{"formula": "H + Si system (two neutral atoms in free space)", "case": "zero of energy at infinitely separated atoms, lowest electronic state obtained", "xc": "scalar-relativistic MP2", "remark": "not checked against measurements", "pair potential V(r) at r = 1.2 Å [eV]": -1.696}
{"formula": "B + Cs system (two neutral atoms in free space)", "case": "zero of energy at infinitely separated atoms, lowest electronic state obtained", "xc": "scalar-relativistic Hartree-Fock", "remark": "not checked against measurements; the basis may hold a barely bound electron too tightly", "pair potential V(r) at r = 0.15 Å [eV]": 9044.5, "pair potential V(r) at r = 0.45 Å [eV]": 827.6}
{"formula": "Ba + Bi system (two neutral atoms in free space)", "case": "zero of energy at infinitely separated atoms, lowest electronic state obtained", "xc": "scalar-relativistic ωB97M-V", "remark": "not checked against measurements; lacks spin-orbit coupling, which matters here", "pair potential V(r) at r = 2 Å [eV]": 10.28, "pair potential V(r) at r = 2.2 Å [eV]": 4.253, "pair potential V(r) at r = 2.4 Å [eV]": 1.168, "pair potential V(r) at r = 2.6 Å [eV]": -0.274, "pair potential V(r) at r = 2.8 Å [eV]": -0.792}
{"formula": "Y + Hg system (two neutral atoms in free space)", "case": "zero of energy at infinitely separated atoms, lowest electronic state obtained", "xc": "scalar-relativistic ωB97M-V", "remark": "not checked against measurements", "pair potential V(r) at r = 1.4 Å [eV]": 50.84, "pair potential V(r) at r = 1.5 Å [eV]": 34.88, "pair potential V(r) at r = 1.6 Å [eV]": 24.20, "pair potential V(r) at r = 1.8 Å [eV]": 11.93, "pair potential V(r) at r = 2 Å [eV]": 5.973, "pair potential V(r) at r = 2.2 Å [eV]": 2.870}
{"formula": "B + V system (two neutral atoms in free space)", "case": "zero of energy at infinitely separated atoms, lowest electronic state obtained", "xc": "scalar-relativistic MP2", "remark": "not checked against measurements; less sure, as one determinant describes the pair poorly", "pair potential V(r) at r = 0.9 Å [eV]": 30.32}
{"formula": "Mg + Cu system (two neutral atoms in free space)", "case": "zero of energy at infinitely separated atoms, lowest electronic state obtained", "xc": "scalar-relativistic PBE0", "remark": "not checked against measurements", "pair potential V(r) at r = 1.6 Å [eV]": 3.792, "pair potential V(r) at r = 1.8 Å [eV]": 1.156, "pair potential V(r) at r = 2 Å [eV]": -0.125, "pair potential V(r) at r = 2.2 Å [eV]": -0.692}
{"formula": "Ca + Bi system (two neutral atoms in free space)", "case": "zero of energy at infinitely separated atoms, lowest electronic state obtained", "xc": "scalar-relativistic CCSD(T)", "remark": "not checked against measurements; lacks spin-orbit coupling, which matters here", "pair potential V(r) at r = 1.1 Å [eV]": 140.3, "pair potential V(r) at r = 1.2 Å [eV]": 97.31, "pair potential V(r) at r = 1.3 Å [eV]": 67.96, "pair potential V(r) at r = 1.4 Å [eV]": 47.11, "pair potential V(r) at r = 1.5 Å [eV]": 32.75, "pair potential V(r) at r = 1.6 Å [eV]": 22.88}
{"formula": "As + La system (two neutral atoms in free space)", "case": "zero of energy at infinitely separated atoms, lowest electronic state obtained", "xc": "scalar-relativistic LDA", "remark": "not checked against measurements", "pair potential V(r) at r = 2.2 Å [eV]": -4.077}
{"formula": "Cu + Mo system (two neutral atoms in free space)", "case": "zero of energy at infinitely separated atoms, lowest electronic state obtained", "xc": "scalar-relativistic r²SCAN", "remark": "not checked against measurements", "pair potential V(r) at r = 1.3 Å [eV]": 29.32, "pair potential V(r) at r = 1.4 Å [eV]": 18.28, "pair potential V(r) at r = 1.5 Å [eV]": 11.16, "pair potential V(r) at r = 1.6 Å [eV]": 6.549, "pair potential V(r) at r = 1.8 Å [eV]": 1.558, "pair potential V(r) at r = 2 Å [eV]": -0.567}
{"formula": "H + Ta system (two neutral atoms in free space)", "case": "zero of energy at infinitely separated atoms, lowest electronic state obtained", "xc": "scalar-relativistic ωB97M-V", "remark": "not checked against measurements", "pair potential V(r) at r = 0.07 Å [eV]": 7999.5, "pair potential V(r) at r = 0.1 Å [eV]": 4560.9, "pair potential V(r) at r = 0.125 Å [eV]": 3128.6, "pair potential V(r) at r = 0.15 Å [eV]": 2247.8, "pair potential V(r) at r = 0.2 Å [eV]": 1254.5, "pair potential V(r) at r = 0.25 Å [eV]": 758.9}
{"formula": "Cr + Rb system (two neutral atoms in free space)", "case": "zero of energy at infinitely separated atoms, lowest electronic state obtained", "xc": "scalar-relativistic CCSD(T)", "remark": "not checked against measurements", "pair potential V(r) at r = 0.35 Å [eV]": 4174.7, "pair potential V(r) at r = 0.4 Å [eV]": 2852.4, "pair potential V(r) at r = 0.45 Å [eV]": 2021.8, "pair potential V(r) at r = 0.5 Å [eV]": 1484.4, "pair potential V(r) at r = 0.6 Å [eV]": 853.7, "pair potential V(r) at r = 0.7 Å [eV]": 512.8}
{"formula": "Ni + Nb system (two neutral atoms in free space)", "case": "zero of energy at infinitely separated atoms, lowest electronic state obtained", "xc": "scalar-relativistic ωB97M-V", "remark": "not checked against measurements", "pair potential V(r) at r = 2 Å [eV]": -1.203}